DFT results

Compound  Symmetry  Case  Method  Energy of formation [eV/atom]  lab value
Zr5PbBi2  Ama2  -  r2SCAN  -0.40  -
BaMg2F6  P-31m  -  HSE06  -3.81  -
Hf3Ge2  P4/mbm  -  PBE  -0.69  -
TiRuP2  P21/m  -  r²SCAN+rVV10  -0.89  -
LiAl(CO3)2  C2/c  -  HSE06  -2.00  -
Rb3Ni2AuF9  P4/mmm  -  r²SCAN+U  -2.36  -
V2Pt3  Cmmm  -  r²SCAN+D4  -0.60  -
KPtCu  Cmcm  -  r2SCAN  0.42  -
KTi2VO6  P-1  -  r²SCAN+rVV10  -3.04  -
rock-salt LuSe  Fm-3m  -  PBE  -1.52  -
Tl2CoPdCl6  P4/mmm  -  r²SCAN+U+rVV10  -0.97  -
hafnium dichloride  Pnma  -  PBE  -1.51  -
ruthenium tetroxide  C2/c  -  r2SCAN  -0.68  formation enthalpy -240 kJ/mol (monoclinic, 298 K)
CoNbCl6  R-3  -  r²SCAN+U  -1.27  -
bracewellite (chromium oxyhydroxide)  -  -  PBE  -1.61  Cr2O3(H2O) (phase not stated): formation enthalpy -358 kcal/mol (298 K)
Cs2Rh3Nb3Te12  P1  -  r²SCAN+rVV10  -0.63  -
SrFe2O4  R32  -  r²SCAN+U  -1.93  -
RbZnBr3  Pm-3m  -  r2SCAN  -1.36  -
KNaLaNbO5  P4/nmm  -  r2SCAN  -2.93  -
FeSnF5  P21  -  PBE  -2.22  -
NaMn2N3  Cmc21  -  r2SCAN  -0.36  -
TbHg3  Pm-3m  -  r2SCAN  -0.40  -
RbAg3S2  P-3m1  -  r2SCAN  -0.50  -
L10 Ni2FeGa  -  -  r2SCAN  -0.24  -
Na2CrN2  Ibam  -  r2SCAN  -0.47  -
HfSeS2  Pm  -  HSE06+D3  -1.32  -
ScSeBr  P3m1  -  r²SCAN+rVV10  -1.93  -
ZrMnAl2  P4/mmm  no spin  r2SCAN  -0.15  -
ScRh6GeP3  P-6  -  r2SCAN  -0.91  -
SbAsO4  P21/m  -  r2SCAN  -1.36  -
ScOsC2  Cmcm  -  r2SCAN  -0.14  -
MgCdCr4O8  F-43m  -  r²SCAN+U  -2.36  -